Computed values

tetragonal ZnMg15S16 (P-42m) by r2SCAN, without spin-orbit coupling, over all directions => mean electron mass 0.28 m_e
orthorhombic IrLa (Cmcm) by r2SCAN+rVV10 => net moment 0.00 μB/atom
monoclinic TiCuLaSrO6 (P2/c) by DFT-r2SCAN => mass that the first step gives off as O2 1.2 %
orthorhombic NbTaHfC3 (Imm2), isolated Cu solute atom by DFT-PBEsol => heat of solution of Cu 2.89 eV, heat of solution of Cu at saturation 2.89 eV, change of volume by one atom of Cu 8.5 Å³, excess of the heat at saturation over that from the element 0.00 eV
PbTeSe3 (R3c) by DFT-HSE06 => computed band gap 1.10 eV
trigonal Ac2FrSbTe2 (0001) (P-3m1) by band alignment in G0W0 (on r2SCAN's bands) => ionisation energy by G0W0 2.64 eV, electron affinity by G0W0 at the most stable face 0.95 eV
ZrCuSiAs-type ZnLaAsO (P4/nmm) by r2SCAN+rVV10 => shear modulus 45 GPa, Young's modulus 113 GPa
PbLa6O4(PO4)4 (P-1) by DFT-r2SCAN => bulk modulus 87 GPa
BaLuHO2 (P31) by HSEsol => net moment 0.00 μB/atom
orthorhombic Al2BeZn5Cu2Se4S6 (C222), As substitutional on Se by the study of a defect in HSE06 (with r2SCAN's lattice and size correction) => defect's acceptor level by HSE06, above the valence-band top 0.74 eV, defect's deepest level by HSE06, from the nearer band edge 0.74 eV
hexagonal CoRe (P-6m2) by DFT-r2SCAN => volume 12.8 Å³/atom
Nd2SmPa3O12 (P-3m1) by DFT-r2SCAN => bulk modulus 197 GPa
monoclinic Ti3La2O9 (111) (Cm) by DFT-r2SCAN => surface energy 1.15 J/m2
trigonal Al3GeSe2 (0001) (P31m) by DFT-r2SCAN => surface energy 0.03 J/m2
orthorhombic CdMgLi2Te2Br2 (100) (Pmc21) by DFT-r2SCAN => surface energy 0.23 J/m2
monoclinic GaNi2Si (P21), slab: large by DFT-r2SCAN => adsorption energy of Cl by r2SCAN -1.14 eV
tetragonal GaZn2CuTe4 (110) (I-42m) by r2SCAN+rVV10 => surface energy 0.47 J/m2
Mg14BeAl (P4/mmm) by DFT-r2SCAN => net moment 0.00 μB/atom
trigonal ZnCuThBaSi2 (P3m1) by DFT-r2SCAN => bulk modulus 73 GPa
rhombohedral Al5Nb2Zr2Mg (R-3m), compare: mixture by DFT-PBEsol => volume in PBEsol 17.45 Å³ per atom, formation energy in PBEsol -0.356 eV per atom
CsAg2VSe3S (C2) by DFT-r2SCAN => energy of formation -0.74 eV/atom
Ti4Pt2C3 (P4/mmm) by DFT-r2SCAN => volume 12.1 Å³/atom
cubic Dy3SbO6 (111) (I213) by DFT-r2SCAN => surface energy 0.82 J/m2
orthorhombic sodium zirconate (Fddd) by DFT-r2SCAN => computed band gap 5.02 eV